| Crystal | Space group | System | Theory | Result |
|---|---|---|---|---|
| trigonal Ti3FeS6 | P-31c, no. 163 | - | r2SCAN+rVV10 | electronic DOS in a window of about ±0.4 eV centered on the Fermi energy 0.474 states/eV per atom; degree of spin polarisation around E_F -39.41 %; largest local spin magnetic moment μ_spin 3.436 μ_B |
| tetragonal TaNb2Al | P4/mmm, no. 123 | Mo_Ta center, site fraction 1/8 | r2SCAN+rVV10 | electronic DOS in a window of about ±0.4 eV centered on the Fermi energy 0.651 states/eV per atom |
| rock-salt ThC | Fm-3m | P substituting for C, 1 in 16 | HSE | electronic DOS in a window of about ±0.4 eV centered on the Fermi energy 0.225 states/eV per atom |
| tetragonal Ca4Pd2N | I4/mmm, no. 139 | neutral O_i center, 35-atom host supercell | r²SCAN | electronic DOS in a window of about ±0.4 eV centered on the Fermi energy 0.319 states/eV per atom |